DFT results

r²SCANh gives monoclinic Cu₁₆S₃₂Sn₇TiZn₈ (space group Cm) a formation energy per atom of -0.65 eV/atom.